[r2SCAN+D3(BJ)] Be2F3I [Cm] (remark: doubtful): reciprocal of the direction-averaged inverse hole effective mass = 2.914 m₀
[HSE06 hybrid DFT] La6N4SO [C2/m]: N(E) within ~0.4 eV of EF = 0.198 states/eV per atom